According to PBEsol, the band of the antisymmetric Si-C stretch of CH3 bonded to Si (mixed with the rock of CH3 bonded to Si; the higher in wavenumber of 2 such; one mode per cell) at the reacting site after the step SiMe3Cl → SiMe3* + Cl* on bare Si(100), with buckled dimers (p(2×2)) (1.2 nm² cell) (remark: not checked against measurements; the product may have lower forms; rough, from few k-points) has a sum of the two in-plane components of the infrared intensity per cell of 0.1 km/mol.
At the r²SCAN+rVV10 level, the band of the O-H stretch of weakly hydrogen-bonded OH bonded to Si (the higher in wavenumber of 2 such; 3 modes per cell) at the reacting site before the step O-H* + HfCp2Cl2 → O-Hf(C5H5)2Cl* + HCl on α-cristobalite SiO2(101) surface with 4.9 single silanol groups per nm² (1.6 nm² cell) (remark: not checked against measurements) shows an out-of-plane IR intensity per cell of 11 km/mol.
At the PBEsol level, the band of the Si-N stretch of NH bonded to two Si (mixed with the Si-N stretch of NH2 bonded to Si; one mode per cell) at the reacting site after the step N-H* + Hf(NMe2)4 → N-Hf(NMe2)3* + HNMe2 on amorphous Si3N4 with 4.3 NH2/nm² and 4.3 NH/nm² (1.2 nm² cell) (remark: not checked against measurements; one small patch, and a learned potential made the glass; the product may have lower forms; rough, from few k-points) shows a sum of the two in-plane components of the infrared intensity per cell of 310 km/mol.